Simulation summary

When SrFe2As2 (I4/mmm) is calculated with r²SCAN (remark: doubtful), the density of states within about 0.2 eV of the Fermi level is 0.610 states/eV per atom.

We ran PBE+SOC on the (110) face of Ti3Sn2Sb2 (C2/m) (8.0 Å slab) and found that its density of states within about 0.2 eV of the Fermi level is 0.928 states/eV per atom.

When the (001) face of ZrNb (P2_1/m) (5.7 Å slab) is calculated with GGA-PBEsol, the density of states within about 0.2 eV of the Fermi level is 1.668 states/eV per atom.

When FeSbAs (Pmn21) is calculated with GGA-PBEsol (remark: doubtful), the density of states within about 0.2 eV of the Fermi level is 0.376 states/eV per atom.

When TiZrPTe2 (R3m) is calculated with LDA, the density of states within about 0.2 eV of the Fermi level is 0.434 states/eV per atom, the shear modulus (Hill average) is 33.84 GPa, the Young's modulus (Hill average) is 83.87 GPa, the elastic constant C11 is 147.6 GPa, the elastic constant C12 is 39.00 GPa and the elastic constant C13 is 25.77 GPa.

We ran GGA-PBEsol on the (100) face of TaNbCN (Pmm2) (7.8 Å slab) and found that its density of states within about 0.2 eV of the Fermi level is 0.486 states/eV per atom.

We ran GGA-PBE on the (10-10) face of HfZrC2 (R-3m) (4.8 Å slab) and found that its density of states within about 0.2 eV of the Fermi level is 0.899 states/eV per atom.

When Hf4AgCu (C2/m) is calculated with GGA-PBEsol, the density of states within about 0.2 eV of the Fermi level is 0.483 states/eV per atom.

When the (110) surface of Au3CuIn2 (P4mm) (10.0 Å film) is calculated with WC, the density of states within about 0.2 eV of the Fermi level is 0.331 states/eV per atom.

When NbW2 (Fmmm) is calculated with LDA, the density of states within about 0.2 eV of the Fermi level is 0.463 states/eV per atom and the mean Fermi velocity is 7.859 10⁵ m/s.

When CoNiGeSi (Pmn2_1) is calculated with LDA, the density of states within about 0.2 eV of the Fermi level is 0.375 states/eV per atom.

When the (001) face of tetragonal WSi2 (I4/mmm) (3.9 Å slab) is calculated with LDA, the density of states within about 0.2 eV of the Fermi level is 1.142 states/eV per atom.

We ran GGA-PBE on the (11-20) face of Ag3In (P-6m2) (7.7 Å slab) (remark: doubtful) and found that its density of states within about 0.2 eV of the Fermi level is 0.304 states/eV per atom.

When CoNi2Al3 (Cmmm) is calculated with GGA-PBE, the density of states within about 0.2 eV of the Fermi level is 0.582 states/eV per atom, the spin polarisation near the Fermi level is -3.23 % and the largest spin moment on one atom is 0.256 μB.

When the (100) face of Zr3RhCu2 (Cmmm) (4.5 Å slab) is calculated with GGA-PBE, the density of states within about 0.2 eV of the Fermi level is 1.390 states/eV per atom.

We ran GGA-PBEsol on RuCuAl2 (P4/mmm) and found that its density of states within about 0.2 eV of the Fermi level is 0.308 states/eV per atom and its mean Fermi velocity is 6.494 10⁵ m/s.

We ran LDA on the (100) face of MoP2 (C2/m) (3.7 Å slab) and found that its density of states within about 0.2 eV of the Fermi level is 0.647 states/eV per atom.

When the (111) face of L12 ZrIr3 (9.2 Å slab) is calculated with BLYP, the density of states within about 0.2 eV of the Fermi level is 1.081 states/eV per atom.

We ran GGA-PBE on a (0001)-oriented film of Ag (thickness of about 7 Å, with substitution of the outermost Ag by In) (remark: doubtful) and found that its density of states within about 0.2 eV of the Fermi level is 0.291 states/eV per atom.

We ran GGA-PBE on the (11-20) surface of Fe2VN3 (P3m1) (6.0 Å film) and found that its density of states within about 0.2 eV of the Fermi level is 0.753 states/eV per atom, its spin polarisation near the Fermi level is -15.28 % and its largest spin moment on one atom is 1.257 μB.

We ran GGA-PBE on the (001) face of TiNbN2 (I4_1/amd) (8.7 Å slab) and found that its density of states within about 0.2 eV of the Fermi level is 0.522 states/eV per atom.

We ran GGA-PBE on the (111) face of γ′-Ni3Ga (8.1 Å slab) and found that its density of states within about 0.2 eV of the Fermi level is 0.930 states/eV per atom, its spin polarisation near the Fermi level is -43.05 % and its largest spin moment on one atom is 0.301 μB.

We ran GGA-PBE on the (111) surface of In (Im-3m) (4.3 Å film) (remark: doubtful) and found that its density of states within about 0.2 eV of the Fermi level is 0.392 states/eV per atom.

We ran GGA-PBE on CdSnTe3 (R3m) and found that its density of states within about 0.2 eV of the Fermi level is 0.552 states/eV per atom.